Calculated properties

crystal, symmetry, case, theory, remark, result
YAG (Y3Al5O12), Ia-3d, Cu on Y's site, r2SCAN with HSE06 band edges, such peaks were too low in GaN; this method missed its lab check on levels, emission maximum assuming radiative hole capture by a center of charge -2 2.93 eV
InAlP2, P-4m2, Sb on Al's site, r2SCAN with HSE06 band edges, such peaks were too low in GaN, emission maximum assuming radiative hole capture by a center of charge 0 1.02 eV
cubic ordered Ga₀.₂₅Al₀.₇₅P, "P4̄3m, #215", "Co-on-Ga substitution, alloy with ordered site occupancies", r2SCAN with HSE06 band edges, such peaks were too low in GaN; this method missed its lab check on levels, luminescence band maximum for radiative capture of an electron by the defect with charge 0 1.33 eV
zircon-type ZrSiO₄, -, P-on-O substitution, r2SCAN with HSE06 band edges, such peaks were too low in GaN; this method missed its lab check on levels, emission maximum assuming radiative hole capture by a center of charge -1 3.07 eV
rhombohedral BTO, -, Si-on-O substitution, r2SCAN with HSE06 band edges, such peaks were too low in GaN, emission maximum assuming radiative hole capture by a center of charge +2 2.17 eV
C-type dysprosia, -, "Na-on-Dy substitution, 8a site, CN = 6 (O), d_avg = 2.28 Å", r2SCAN with HSE06 band edges + a polaron self-interaction correction, such peaks were too low in GaN, luminescence band maximum for radiative capture of an electron by the defect with charge -1 2.88 eV
rhombohedral Pb₂ZrTiO₆ (PZT 50/50), "R3m, #160", "Pt-on-Pb substitution, 3a site, CN = 9 (O), d_avg = 2.77 Å", r2SCAN with HSE06 band edges, such peaks were too low in GaN, luminescence band maximum for radiative capture of an electron by the defect with charge +2 2.41 eV
zeta-niobium(V) oxide, -, Ag at an interstitial site, r2SCAN with HSE06 band edges, a lower state may be missing; a charge may not be stable; such peaks were too low in GaN, luminescence band maximum for radiative capture of an electron by the defect with charge +2 1.53 eV
tetragonal hafnia, -, Ir-on-Hf substitution, r2SCAN with HSE06 band edges, such peaks were too low in GaN, luminescence band maximum for radiative capture of an electron by the defect with charge 0 2.34 eV
Ga3AlP4, P-43m, "vanadium (V, which isn't a vacancy) on Ga's site, an ordered alloy", r2SCAN with HSE06 band edges, such peaks were too low in GaN; this method missed its lab check on levels, emission maximum assuming radiative hole capture by a center of charge -1 1.65 eV
GaAlSb2, P-4m2, "interstitial Mg, an ordered alloy", r2SCAN+rVV10 with HSE06 band edges, a lower state may be missing; such peaks were too low in GaN, emission maximum assuming radiative hole capture by a center of charge +1 0.78 eV
monoclinic As2Se3, P21/c, "Be on As's site, on the 4e site with 3 Se neighbours at a mean 2.42 Å", r2SCAN+rVV10 with HSE06 band edges, a charge may not be stable; such peaks were too low in GaN; this method missed its lab check on levels, luminescence band maximum for radiative capture of an electron by the defect with charge 0 1.29 eV
orthorhombic ordered Mg₀.₅Zn₀.₅O, "Pmc2₁, #26", "Li-on-Zn substitution, alloy with ordered site occupancies", r2SCAN with HSE06 band edges + a polaron self-interaction correction, such peaks were too low in GaN; this method missed its lab check on levels, luminescence band maximum for radiative capture of an electron by the defect with charge 0 1.86 eV
orthorhombic Sb2Se3, Pnma, "C on Se's site, on the 4c site with 3 Sb neighbours at a mean 2.87 Å", r2SCAN+rVV10 with HSE06 band edges, such peaks were too low in GaN, emission maximum assuming radiative hole capture by a center of charge +1 0.42 eV
luzonite Ga₀.₇₅Al₀.₂₅As, -, "Ru at an interstitial site, alloy with ordered site occupancies", r2SCAN with HSE06 band edges, a lower state may be missing; such peaks were too low in GaN, luminescence band maximum for radiative capture of an electron by the defect with charge +1 0.84 eV
sphalerite (zinc sulphide), -, Sn-on-Zn substitution, r2SCAN with HSE06 band edges, such peaks were too low in GaN, emission maximum assuming radiative hole capture by a center of charge 0 1.21 eV
2H-MoTe2, P63/mmc, La on Mo's site, r2SCAN+rVV10 with HSE06 band edges, the carriers may be the host's own; such peaks were too low in GaN; this method missed its lab check on levels, luminescence band maximum for radiative capture of an electron by the defect with charge 0 0.60 eV
orthorhombic Si₂CN₄ (silicon carbodiimide nitride), "Aea2, #41", Cr-on-Si substitution, r2SCAN with HSE06 band edges, such peaks were too low in GaN; this method missed its lab check on levels, emission maximum assuming radiative hole capture by a center of charge -1 1.99 eV
magnesium aluminate spinel, "Fd3̄m, #227", Sn-on-Mg substitution, r2SCAN with HSE06 band edges, such peaks were too low in GaN, emission maximum assuming radiative hole capture by a center of charge +1 2.79 eV
AlSb (aluminum antimonide), -, Se-on-Sb substitution, r2SCAN+rVV10 with HSE06 band edges, such peaks were too low in GaN; this method missed its lab check on levels, emission maximum assuming radiative hole capture by a center of charge 0 1.47 eV
InAl3As4, P-43m, "interstitial Co, an ordered alloy", r2SCAN with HSE06 band edges, a lower state may be missing; such peaks were too low in GaN, emission maximum assuming radiative hole capture by a center of charge 0 1.17 eV
cubic ordered ZnSe₀.₂₅S₀.₇₅, "P4̄3m, #215", "B-on-Zn substitution, alloy with ordered site occupancies", r2SCAN with HSE06 band edges, such peaks were too low in GaN; this method missed its lab check on levels, emission maximum assuming radiative hole capture by a center of charge -1 1.39 eV
cubic ordered Mg₀.₇₅Cd₀.₂₅Te, "P4̄3m, #215", "Cr-on-Cd substitution, alloy with ordered site occupancies", r2SCAN+rVV10 with HSE06 band edges, such peaks were too low in GaN; this method missed its lab check on levels, emission maximum assuming radiative hole capture by a center of charge -1 1.62 eV
wurtzite cadmium sulphide, -, Ir-on-Cd substitution, r2SCAN+rVV10 with HSE06 band edges, such peaks were too low in GaN, luminescence band maximum for radiative capture of an electron by the defect with charge +1 0.77 eV